{"compound": "SrSc2O4", "space_group": "Fd-3m", "system": "Sn substituting for Sc, 1 in 8", "method": "HSE", "substitutional energy [eV]": 7.1}
{"compound": "SnCu2MgTe4", "space_group": "I-42m", "system": "Bi(Sn), 1 in 4", "method": "MACE-MPA-0 (machine-learned potential)", "substitutional energy [eV]": 0.6}